Simulation summary

Task: estimate the DFT (PBEsol) result for BeZn₄Te₅ [#82].
Answer: lowest zone-centre optic mode frequency (negative when imaginary) 64.58 cm-1, ⟨ε∞⟩ 8.698 and long-wavelength refractive index n∞ averaged over polarisation directions 2.949

Q: What does MACE-MPA-0 (machine-learned potential) give for Nb₃PbO₆ [#182]?
A: The lowest zone-centre optic mode frequency (negative when imaginary) is 31.61 cm-1.

Task: estimate the PET-OMat-S (machine-learned potential) result for Sr₃TiFe₂O₉ [#123].
Answer: lowest zone-centre optic mode frequency (negative when imaginary) 26.44 cm-1

Task: estimate the r2SCAN meta-GGA result for Ba2PtCoSb2 [P-6m2] (remark: doubtful).
Answer: lowest zone-centre optic mode frequency (negative when imaginary) -284.5 cm-1

Q: What does SG4 give for Au₂In₂S₃Te [#5]?
A: The lowest zone-centre optic mode frequency (negative when imaginary) is 40.38 cm-1.

Q: What does PET-MAD-S 1.6 (machine-learned potential) give for AgPd₂Zn [#123] (P4/mmm starting geometry)?
A: The lowest zone-centre optic mode frequency (negative when imaginary) is 106.4 cm-1.

Task: estimate the DFT (PBEsol) result for Sc₃S₄ [#220].
Answer: lowest zone-centre optic mode frequency (negative when imaginary) -64.78 cm-1

Task: estimate the PET-MAD-S 1.6 (machine-learned potential) result for BaMg₂Si₂O₇ [#15].
Answer: lowest zone-centre optic mode frequency (negative when imaginary) 58.74 cm-1

Q: What does r2SCAN meta-GGA give for Co2PtCu [Pmmm]?
A: The lowest zone-centre optic mode frequency (negative when imaginary) is 39.42 cm-1.

Q: What does MACE-MPA-0 (machine-learned potential) give for Sr₂PdAg [#11]?
A: The lowest zone-centre optic mode frequency (negative when imaginary) is 50.29 cm-1.

Q: What does SevenNet-0 (machine-learned potential) give for GePb₆C₆Sn [#160]?
A: The lowest zone-centre optic mode frequency (negative when imaginary) is 12.89 cm-1.

Q: What does MACE-MPA-0 (machine-learned potential) give for YMn₂Al₂ [#139] (remark: not the ground state)?
A: The lowest zone-centre optic mode frequency (negative when imaginary) is 86.89 cm-1.

Q: What does r2SCAN meta-GGA give for RbNiO₆I [#149]?
A: The lowest zone-centre optic mode frequency (negative when imaginary) is 71.00 cm-1.

Q: What does HSE06+D3(BJ) give for CTe₂ (carbon ditelluride) [#64] (under an applied pressure of 6 GPa)?
A: The lowest zone-centre optic mode frequency (negative when imaginary) is -209.7 cm-1.

Task: estimate the DFT-LDA result for YUBi₂ [#123].
Answer: lowest zone-centre optic mode frequency (negative when imaginary) 47.37 cm-1

Task: estimate the PET-OMAD-S (machine-learned potential) result for Cd2Pb4Se3S3 [P1].
Answer: lowest zone-centre optic mode frequency (negative when imaginary) 34.11 cm-1